{"formula": "4H-silicon carbide", "case": "Sc dopant on a Si site (Sc_Si), on the 2a site with 4 C neighbours at a mean 1.88 Å", "xc": "r2SCAN with HSE06 band edges + a polaron self-interaction correction", "remark": "less sure for a partly filled d or f shell; the host's gap may be too narrow; this method missed its lab check", "transition level above valence band (0/-1) [eV]": 0.60, "transition level below conduction band (0/-1) [eV]": 2.54, "observed": "SiC (6H, P63mc): defect level above the valence band = 0.55 eV (for Sc, acceptor, thermal ionisation energy, one of two values, Hall or admittance spectroscopy)"}
{"formula": "Si(111), with one H on each top Si atom", "case": "etch step (*Si)GeF3 + H2O(g) → *SiH + GeF3(OH)(g) (H2O breaking the last Ge-Si back bond), 1.15 nm² cell", "xc": "r2SCAN+rVV10", "zero-point correction to the activation barrier (from the adsorbed state) [eV]": -0.17, "zero-point correction to the transition-state energy (relative to the separated reactants) [eV]": -0.09, "zero-point correction to the adsorption energy before reaction [eV]": 0.08, "zero-point correction to the reaction energy (from the separated reactants to the separated products) [eV]": -0.02}